[ωB97M-V//ωB97X-D3(BJ)] gaseous MnH(CO), name: carbonylhydridomanganese (remark: spin-contaminated): Mn 3d share of the extra electron's orbital in the relaxed anion = 49 %, Mn 4s share of the extra electron's orbital in the relaxed anion = 44 %, share of the extra electron's orbital in the relaxed anion that lies outside the free atoms' occupied shells = 6 %, root-mean-square radius of the extra electron's orbital in the relaxed anion = 1.9 Å